First-principles data

Crystal  Symmetry  Theory  Plasma energy in r2SCAN [eV]  Resistivity at 300 K of a square wire 8 nm wide in r2SCAN [μΩ cm]  Phonon-limited resistivity at 77 K by Ziman's formula in r2SCAN [μΩ cm]  Rise of the phonon-limited resistivity with temperature at 300 K [% per K]  Drude lifetime of the electrons at 300 K in r2SCAN [fs]  Ratio of the highest to the lowest resistivity by direction in r2SCAN
platinum cobalt oxide  R-3m, no. 166  DFT (r2SCAN)  4.81  8.1  0.65  0.36  55.8  1427.48